An isolated Ir impurity in tetragonal Hf3Si2 in #127 was studied in r²SCAN (remark: it replaces Si), where its enthalpy of dissolution per solute atom at saturation equals 1.06 eV and its solute misfit volume equals 4.7 Å³ per solute atom.
Within r2SCAN with HSE06 band edges, a Mg-site vacancy in pyrope (Mg3Al2Si3O12) (remark: further charges may be stable) is found to have a number of unpaired electrons (q = +2) of 0.00, a number of unpaired electrons (q = 0) of 0.00, a number of unpaired electrons (q = -1) of 1 and a number of unpaired electrons (q = -2) of 0.00.